* non-crystalline In–Ga–Zn oxide with [In]:[Ga]:[Zn] = 1:1:4, O atom (neighbours Ga at 1.92 Å (which has 4 O), Zn at 2.02 Å (4 O), Zn at 2.03 Å (3 O), Zn at 2.10 Å (5 O); 2.88 Å from the defect) at an O vacancy (charge +1; the missing O was bonded to 1 In and 3 Zn; nearest metals Zn at 1.7 Å, Zn at 1.9 Å, In at 2.1 Å, Zn at 2.5 Å and Ga at 3.6 Å): LAK on r2SCAN geometries (remark: a learned potential made the glass; it may ionize in a larger cell; this form is never the stable one in HSE06) s-orbital spin population in the atom's PAW sphere 0.006 electrons, p-orbital spin population in the atom's PAW sphere 0.044 electrons
* a-In-Zn-O (cation ratio In:Zn = 1:2), In atom (bonded to 4 O and 1 H; to 5 O without the defect; 1.89 Å from the defect) at an O vacancy holding two H (charge +2; as one H on metal and a hydroxyl; the missing O was bonded to 2 In and 2 Zn; nearest metals Zn at 1.9 Å, In at 2.0 Å, In at 2.3 Å, Zn at 3.0 Å and Zn at 3.5 Å): LAK on r2SCAN geometries (remark: such values missed their lab check, which had only other elements; a learned potential made the glass) ¹¹⁵In quadrupolar coupling constant C_Q -211 MHz
* aqueous reaction with reactants HCl and Ge(OH)4 and products H2O and GeCl(OH)3, 1 M undissociated species in pure water, implicit solvent only: r2SCAN-D4/SMD//B3LYP-D4 (remark: checked against only a few measurements) free-energy change ΔG from reactants to products at 25 °C -27.3 kJ/mol
* an isolated pair of neutral Si and Cr atoms, lowest electronic state found, spin-unrestricted: scalar-relativistic r2SCAN (remark: spin-contaminated, so the true ground state's may differ) N↑ − N↓ at 0.7 Å separation 0.00, N↑ − N↓ at 0.8 Å separation 0.00, N↑ − N↓ at 1.6 Å separation 4, N↑ − N↓ at 1.8 Å separation 4, N↑ − N↓ at 2 Å separation 4
* amorphous In-Ga-Zn oxide (In:Ga:Zn = 3:1:2), O atom (bonded to 2 In, 1 Ga and 1 Zn; 3.11 Å from the defect) at interstitial H (charge +1; as a hydroxyl; nearest metals Zn at 2.3 Å, Zn at 2.4 Å, In at 2.6 Å, In at 2.6 Å and In at 2.8 Å): r2SCAN (remark: such values missed their lab check; a learned potential made the glass) NQCC C_Q for ¹⁷O 3.29 MHz, asymmetry parameter η of the electric field gradient tensor 0.61
* Ru [P63/mmc], H-H pair (interstitial H), 96-site supercell, 4.25 Å apart, sharing no host neighbours, each H beside 6 Ru: RPBE on rescaled r2SCAN geometries (remark: not checked against measurements) Eb (positive if bound) 0.006 eV
* F-terminated Si0.5Ge0.5(100)-(2×1) surface with one F per dimer atom, etch step (*Si)2GeF2 + F(g) → (*Si)GeF3 + *Si• (F• breaking the Ge-Si back bond, from the Ge side; once the site has reacted with 1 F2), reactant-state bonds at one Ge centre: r(Ge–F) = 1.72/1.77 Å, r(Ge–Si) = 2.39/2.40 Å, cell area = 1.22 nm²: rev-vdW-DF2//r2SCAN+rVV10 (remark: r2SCAN+rVV10 missed its lab check on barriers; a barrierless path may exist; a lower path may exist; its electronic state is in doubt; one random arrangement of the alloy; semilocal DFT tends to lower or remove radicals' barriers; the etchant has already bound at the start; the path was followed in a higher electronic state; the saddle may be that of another motion) activation energy referenced to the starting configuration of the path 0.35 eV
* amorphous HfO2 bearing 6.7 OH groups per square nanometer, F atom (bonded to Si) of intact adsorbed SiF4, surface coverage 0.84 nm⁻²: PBEsol ΔSCF on r2SCAN+rVV10 geometries (remark: its lab check passed, but had no case like this; one small patch, and a learned potential made the glass) F 1s BE (vs. E_vac of the adsorbate-free surface, one-point calibration to experiment) 689.83 eV
* single-silanol-terminated (101) surface of α-cristobalite SiO2 with a hydroxyl density of 4.9 nm⁻², etch step (*O)HfF3 + HF(g) + H2O(g) → *OH + HfF4(g) + H2O(g) (HF breaking the last Hf-O back bond, with H2O as the proton's relay; once the site has reacted with 2 HF; Hf in place of the reacting Si atom; the site also has a dative bond to *OH), 1.63 nm² surface cell: r2SCAN+rVV10 (remark: the reference surface relaxed to a lower form) highest occupied level of the slab relative to the vacuum level before reaction -8.51 eV, LUMO level of the slab before the etch step (E_vac = 0) -1.92 eV, highest occupied eigenvalue of the reacted slab, referenced to the vacuum level, with no gas-phase products present -7.95 eV, slab LUMO energy vs. vacuum after reaction, with any gas-phase product removed -1.38 eV
* bare Cu(111) surface, HfCl4 adsorbed on a full inhibitor layer of benzotriazole (bound by benzotriazole → C6H4N3* + ½ H2; 4.7 per nm²), less one molecule per cell,, 1.48 nm² supercell: transition-state theory on r2SCAN+rVV10 (remark: not checked against measurements; the inhibitors move aside, over an unknown barrier; with estimated vibrations) Arrhenius activation energy of molecular desorption at 250 °C 1.53 eV, log10(A_des / s⁻¹) for molecular desorption at 250 °C 16.8, log10(k_des/s⁻¹) for molecular desorption at 150 °C -1.4, log10(k_des/s⁻¹) for molecular desorption at 250 °C 2.1, log10(k_des/s⁻¹) for molecular desorption at 350 °C 4.5
* amorphous Al2O3 surface bearing 7.2 OH groups per nm², reaction C3H7Cl2OSi* + H2 → C3H8Cl2OSi + H* at a full inhibitor layer of trichloro(propyl)silane (bound by Si(nPr)Cl3 + H* → SiC3H7Cl2* + HCl; 2.7 per nm²), 1.11 nm² supercell: r2SCAN+rVV10 (remark: one patch of a glass that a learned potential made; the slab has a lower form) H–O separation at the saddle point for the bond that forms 1.04 Å, H–Al separation at the saddle point for the bond that forms 1.72 Å, interatomic H–H distance at the TS for a bond that breaks 1.38 Å, lower bound for the imaginary normal-mode frequency of the first-order saddle point 134 cm⁻¹
* gas-phase reaction Rh(C2H4)2(acac) → Rh(C2H4)2 + acac, acac: acetylacetonate: a collision-limit estimate on ωB97M-V//PBE0-D3(BJ) with Lindemann falloff (remark: not checked against measurements; unsure, as CCSD(T) disagrees) log10 of the upper limit to the rate constant in s⁻¹ at 300 °C in 100 Pa of N2 -10.5
* subsurface interstitial H under the Al-terminated Al3Ta(110) surface, 1.4 H atoms/nm², most stable site up to 2.15 Å deep: RPBE on rescaled rev-vdW-DF2 geometries (remark: the same calculation in rev-vdW-DF2 missed its lab check on pure metals) reaction energy ΔE for 1/2 H2(g) → absorbed H (ΔE < 0 exothermic) 0.61 eV, energy relative to the adsorbed state H* 0.46 eV
* subsurface interstitial O under the Rh(111) surface, the most weakly bound atom of an adsorbed layer of 5.3 O atoms/nm² (3 per cell), with the others left on the surface, most stable site up to 2.15 Å deep: rev-vdW-DF2 (remark: this method missed its lab check on pure metals) energy relative to the adsorbed state O* 2.19 eV
* gas-phase dissociative ionization e⁻ + GaMe2(AsH3) → GaMe2 + AsH3⁺ + 2 e⁻: r2SCAN-D4//ωB97X-D3(BJ) (remark: not checked against measurements) thermodynamic threshold energy at 0 K 10.00 eV
* the gas-phase dissociative ionization e⁻ + SnH3(OSiMe3) → SnH3⁺ + OSiMe3 + 2 e⁻: PBE0-D3(BJ)//ωB97X-D3(BJ) (remark: not checked against measurements) thermodynamic threshold energy at 0 K 11.50 eV
* gaseous TiF4(PH3), name: tetrafluoro(phosphine)titanium: PBE0-D3(BJ)//ωB97X-D3(BJ) (remark: not checked against measurements) vertical ionisation energy (VIE) 11.20 eV, adiabatic ionization energy (cation is a weakly bound complex of fragments) 9.56 eV, vertical electron affinity (VEA) 0.48 eV, electron affinity (adiabatic, anion in loosely held pieces) 1.52 eV, VDE (anion optimizes to a loose complex of fragments) 2.78 eV
* surface V_Si on HfSi(100) (FeB prototype, Si termination), unreconstructed surface, lowest-energy termination: PBEsol (remark: the same calculation in r2SCAN missed its lab check on pure metals' adatoms; its lowest form is 2 × Si vacancy plus Si adatom; this ideal face wouldn't be stable in equilibrium) diffusion barrier Em along [010] 1.61 eV, ΔE_mig (∥ [010], relative to lowest metastable state on path) 1.50 eV, hopping barrier across [010] 1.21 eV, E_saddle (⊥ [010], relative to the unreconstructed defect) 1.10 eV
* gas-phase reaction SbCl2Br → SbCl2 + Br: PBE0-D3(BJ) d(Sb-Br) to the leaving ligand in the reactant 2.489 Å, overall Wiberg-Mayer bond order between the leaving ligand and the rest of the complex 0.92, reciprocal of the compliance constant of the bond that breaks 183 N/m, net Bader charge on the leaving group in the reactant -0.46 e, De (frozen fragment geometries) 292 kJ/mol
* reaction C2H4* → 2 CH2* on Si-terminated MnP-type RhSi(011) (axes b < a < c): harmonic transition-state theory on rev-vdW-DF2 (remark: this method missed its lab check on barriers) log10 of the forward rate constant in s⁻¹ at 200 °C -4.1, log10 of the forward rate constant in s⁻¹ at 300 °C -1.1, log10 of the forward rate constant in s⁻¹ at 400 °C 1.1, log10 of the backward rate constant in site⁻¹ s⁻¹ at 300 °C and unit coverages 2.8, log10 γ at 300 °C, γ = reaction probability per gas-surface collision -9.5
* originally adsorbate-free Si(100) with buckled dimer rows in p(2×2) order, with 1.7 F nm⁻² added by adsorption, reaction 1/2 F2(g) → F(surface), 1.18 nm² surface cell: rev-vdW-DF2//r2SCAN+rVV10 (remark: r2SCAN+rVV10 missed its lab check on metals) mean energy of reaction for building up this coverage from zero -4.59 eV
* the reaction CH2CNHC* → CH2CNC* + H* on Ni(111): RPBE//rev-vdW-DF2 barrier height from the adsorbed reactant to the transition state 1.22 eV
* dissociative electron attachment to gas-phase CH2CN yielding CH2C⁻ + N, parent molecule: cyanomethyl radical: CCSD(T)//ωB97X-D3(BJ) (remark: not checked against measurements) thermodynamic threshold energy at 0 K 5.81 eV
* the gas-phase insertion SiHCl3 + SiF2 → SiHCl2SiClF2: transition-state theory with Eckart tunneling on PW6B95-D3(BJ)//ωB97X-D3(BJ) (remark: the same calculation in ωB97M-V missed its lab check on rates; may be far slower at low pressure) log10(k∞/cm³ molecule⁻¹ s⁻¹) at 100 °C -22.7, log10(k∞/cm³ molecule⁻¹ s⁻¹) at 200 °C -21.0, log10(k∞/cm³ molecule⁻¹ s⁻¹) at 300 °C -19.8, log10(k∞/cm³ molecule⁻¹ s⁻¹) at 400 °C -19.0
* ion-pair production in the gas phase (e + AlH2(PH3) → PH3⁺ + AlH2⁻ + e): r2SCAN-D4//ωB97X-D3(BJ) (remark: not checked against measurements) thermodynamic threshold energy at 0 K 9.44 eV
* gas-phase dissociative ionization e⁻ + ZnH(OSiMe3) → Zn(OSiMe3) + H⁺ + 2 e⁻: r2SCAN-D4//ωB97X-D3(BJ) (remark: not checked against measurements) thermodynamic threshold energy at 0 K 17.04 eV
* gas-phase ligand exchange between NbF5 and AlI3 to form NbF4I and AlFI2: PW6B95-D3(BJ)//ωB97X-D3(BJ) (remark: not checked against measurements) enthalpy of reaction at 298 K 6.8 kJ/mol
* W(110) with adsorbed cyclo-CH2CH2CH2CH2CH2CH2: optB88-vdW//rev-vdW-DF2 (remark: the same calculation in rev-vdW-DF2 missed its lab check on binding energies) adsorption Gibbs free energy ΔG_ads(T, p) at T = 200 °C and p = 10 Pa, harmonic approximation 0.35 eV, adsorption Gibbs free energy ΔG_ads(T, p) at T = 300 °C and p = 10 Pa, harmonic approximation 0.58 eV, adsorption Gibbs free energy ΔG_ads(T, p) at T = 400 °C and p = 10 Pa, harmonic approximation 0.80 eV
* C11b-WSi2(110)/N (7.1 nm⁻²)/C11b-WSi2(110) stack, from bottom to top, no twist between close-packed directions: PBEsol + SOC + Landauer transport (remark: the same calculation in r2SCAN missed its lab check on sharp joins of pure metals; an idealized interface; sensitive to the cell, as the crystal has few channels; a lower structure may exist) RA product 11.4 fΩ m², average reflection probability R 60.1 %, area-normalized Landauer conductance 0.05286 ×10¹⁵ S/m²
* the aqueous cleavage of the Si-Ge bond of SiH2(GeH3)-GeH3 (a cluster model of SiGe) by water (helped by HF), 3 further explicit waters, etchant at 1 mol/L, direct path with no adduct: r2SCAN-D4/SMD//B3LYP-D4 (remark: this method missed its lab check; the change with temperature is unreliable; ωB97M-V's barriers for Ge and SiGe are far above those from measured etch rates) log₁₀(k_TST/s⁻¹) per bond (80 °C, [etchant] = 1 M) -6.0
* amorphous In-Ga-Zn oxide (In:Ga:Zn = 1:3:2), O atom (neighbours Ga at 1.87 Å (which has 4 O), Zn at 2.01 Å (5 O), In at 2.14 Å (4 O); 5.27 Å from the defect) at an O vacancy holding one H (charge 0; as H on metal; the missing O was bonded to 2 Ga and 1 Zn; nearest metals Ga at 1.9 Å, Zn at 1.9 Å, Ga at 2.5 Å, Ga at 3.2 Å and In at 3.4 Å): HSE06 on r2SCAN geometries (remark: a learned potential made the glass; this form is never the stable one in HSE06) s-orbital spin population in the atom's PAW sphere 0.013 electrons, p-orbital spin population in the atom's PAW sphere 0.092 electrons
* F_O in amorphous In-Ga-Zn-O (In:Ga:Zn = 1:4:1), at an O site with original Ga–O bond lengths of 1.81, 1.93 and 1.94 Å, EF at the CBM, referenced to ½F2 and ½O2: r2SCAN (remark: a learned potential made the glass; not checked against measurements; one site in one model) formation energy at charge +1 -0.46 eV